Formula  Space group  Method  Remark  Formation energy per atom [eV/atom]  lab value
barium strontium niobium oxide BaSr$_{2}$Nb$_{3}$O$_{9}$  P4/mmm  DFT (PBE)  doubtful: it includes the strain energy of another functional's geometry  -2.80  -
InGaAsSb  Pm  PBE+D4  -  -0.13  -
Ti-Cr-Pt compound Ti$_{2}$CrPt  Fm-3m  PET-OMat-S (machine-learned potential)  -  -0.53  -
barium titanium ruthenium oxide Ba$_{2}$TiRuO$_{6}$  Fm-3m  DFT (r2SCAN)  -  -2.77  -
thallium copper sulfide TlCu$_{4}$S$_{3}$  P4/mmm  DFT (r2SCAN)  -  -0.32  -
magnesium zinc selenide MgZn$_{2}$Se$_{3}$  P3m1  PBEsol+D3  doubtful: it includes the strain energy of another functional's geometry  -0.82  -
NbV2Co4B7  Cmcm  DFT (PBE)  -  -0.54  -
S4 Se2 Sn3  P-3m1  optB88-vdW  doubtful: it includes the strain energy of another functional's geometry  -0.45  -
sodium niobium oxide NaNbO$_{3}$  R3c  DFT (PBE)  -  -2.55  NaNbO3 (rhombic, Pbcm): formation enthalpy -1325 kJ/mol (298 K)
scandium aluminum tantalum oxide ScAlTa$_{2}$O$_{8}$  P2  DFT (PBEsol)  -  -3.14  -
Rb2LiRhBr6  P-3m1  DFT (PBE)  doubtful: it includes the strain energy of another functional's geometry  -1.29  -
LuAgV4O12  P-1  DFT (PBEsol)  -  -2.38  -
zirconium germanide Zr$_{10}$Ge$_{7}$  P-31m  PET-OMat-S (machine-learned potential)  -  -0.82  -
La2RuAlO6  P4/mmm  DFT (PBEsol)  -  -2.76  -
Al2AsSb  R3m  DFT (PBEsol)  -  -0.23  -
YLuZr2O7  Imma  DFT (PBEsol)  -  -3.51  -